Simulation summary

InGaZnO₄ in the amorphous phase, O atom (bonded to 1 In and 2 Ga; 2.89 Å from the defect) at interstitial H (charge -1; as H on metal; nearest metals In at 1.9 Å, In at 2.0 Å, Ga at 3.2 Å, Ga at 3.3 Å and Ga at 3.4 Å) / HSE06 on r2SCAN geometries (remark: such values missed their lab check; a learned potential made the glass; usually not the lowest form at this charge; includes a lasting rearrangement of the glass) / ¹⁷O C_Q 5.69 MHz
a-InGaZnO (In:Ga:Zn = 1:1:2), O atom (bonded to 1 Ga and 2 Zn at 1.82 to 1.93 Å), non-defective cell, melt-quench realization 2 / r2SCAN (remark: such values missed their lab check; a learned potential made the glass) / ¹⁷O C_Q 3.61 MHz / EFG tensor asymmetry 0.79
a-InGaZnO (In:Ga:Zn = 2:1:2), O atom (bonded to 1 In, 1 Ga and 1 Zn at 1.82 to 2.09 Å), non-defective cell, melt-quench realization 4 / HSE06 on r2SCAN geometries (remark: such values missed their lab check; a learned potential made the glass) / ¹⁷O C_Q 4.96 MHz
a-InGaZnO (In:Ga:Zn = 10:1:1), O atom (bonded to 3 In and 1 Ga; 2.51 Å from the defect) at interstitial H (charge -1; as H on metal; nearest metals In at 1.9 Å, In at 2.0 Å, Ga at 2.8 Å, Ga at 3.0 Å and In at 3.1 Å) / r2SCAN (remark: such values missed their lab check; a learned potential made the glass; usually not the lowest form at this charge; the sign means little, as η is near 1) / ¹⁷O C_Q 2.46 MHz / EFG tensor asymmetry 0.91
amorphous In-Ga-Zn oxide (In:Ga:Zn = 2:2:1), O atom (bonded to 2 In, 1 Ga and 1 Zn at 1.94 to 2.34 Å), defect-free, quenched sample 1 / r2SCAN (remark: such values missed their lab check; a learned potential made the glass; the sign means little, as η is near 1) / ¹⁷O C_Q -3.54 MHz / EFG tensor asymmetry 1